Computed values

Calculations on MoW3NbC5 (P3m1) with PET-OMat-S (machine-learned potential) yield a bulk modulus of 346 GPa. With PBEsol, we obtain for KB2AsO6 (R-3) a bulk modulus of 71 GPa. Calculations on Al2B4N3P3 (C222) with PBEsol yield a bulk modulus of 186 GPa. Calculations on Zn3MgNa2K2P4 (Fmm2) with PBEsol yield a bulk modulus of 32 GPa. Calculations on AlVNb6 (Pm-3) with PBEsol yield a bulk modulus of 180 GPa. With vdW-DF3-opt1, we obtain for YHSe2 (Pmn21) a bulk modulus of 28 GPa. With PET-OMat-S (machine-learned potential), we obtain for Sc4RuIr3 (I4/mmm) a bulk modulus of 161 GPa. Calculations on B4N3P (Cm) with GFN1-xTB (tight binding) yield a bulk modulus of 293 GPa. With HSE06, we obtain for Ga4NP2Sb (P3m1) a bulk modulus of 83 GPa. With PBEsol, we obtain for ScPtAl (P-62m) a bulk modulus of 132 GPa. With PET-OMat-S (machine-learned potential), we obtain for Cd4Be2SeTe5 (P3m1) a bulk modulus of 40 GPa. With PBEsol, we obtain for NbTaC2 (P-6) a bulk modulus of 262 GPa. With MACE-MPA-0 (machine-learned potential), we obtain for Cs6B2SO5 (Pm) a bulk modulus of 10 GPa. Calculations on HfZrRh2P2 (R3m) with PET-MAD-S 1.6+D3(BJ) (machine-learned potential) yield a bulk modulus of 145 GPa. Calculations on PtSe2 (Fd-3m) with PBEsol yield a bulk modulus of 43 GPa. With PBEsol, we obtain for AlW4Ge (I422) a bulk modulus of 259 GPa. Calculations on GaMo6Sb (Pm-3) with PBEsol yield a bulk modulus of 243 GPa. Calculations on Al4ScY (F-43m) with PBEsol yield a bulk modulus of 88 GPa. Calculations on AuCs5O2Se (P4/mmm) with SevenNet-l3i5 (machine-learned potential) yield a bulk modulus of 20 GPa. Calculations on LaHf2CoIr (Cmcm) with MACE-MPA-0 (machine-learned potential) yield a bulk modulus of 94 GPa. Calculations on RhCo3Si8 (Pm-3m) with PBEsol yield a bulk modulus of 193 GPa. With MACE-MPA-0 (machine-learned potential), we obtain for Al4CoRh2 (R-3m) a bulk modulus of 154 GPa. With PBEsol, we obtain for ZnIrScY (F-43m) a bulk modulus of 114 GPa. Calculations on Lu2TeSeH2 (P-6m2) (superlattice, 1/1 stacking) with LDA yield a bulk modulus of 95 GPa.